Calculations on a Ru atom (bonded to 7 C, and to 2 Al and Ru of the surface) of intact adsorbed (2,4-dimethylpentadienyl)(ethylcyclopentadienyl)ruthenium on clean RuAl(110) (coverage 1.00 × 10¹⁴ cm⁻²) with PBEsol ΔSCF on r2SCAN+rVV10 geometries (remark: not checked against measurements; partly dissociated, with a bond stretched by over 18%; less sure for a transition metal in a compound) yield a core-level Ru 3d5/2 binding-energy shift (relative to Ru bonded to 10 C in gaseous Ru(EtCp)(dmpd), after adding the adsorbate-free surface's work function) of -0.92 eV.